{"formula": "hydroxylated wurtzite ZnO(0001), with 5.6 bridging OH per nm²", "case": "surface Zn atom (bonded to 4 O, and to Cl of the adsorbate; 1.2 Å below the adsorbate-free surface's top heavy atom; one of 2 alike) beside reacted Cl2 (split into Cl (on Zn) and Cl (on O and Zn)), coverage 0.92 per nm²", "xc": "HSE06 ΔSCF on r²SCAN+rVV10 geometries", "remark": "its lab check passed, but had no case like this; the slab has an unscreened polarization field; the slab's own field lowers the top's lines by roughly 0.2 eV against the substrate's; its calibration, in a metal, may not carry over; other products may be lower", "E_B(Zn 2p3/2) (adsorbate-free surface E_vac = 0, calibrated to one experimental line) [eV]": 1024.29}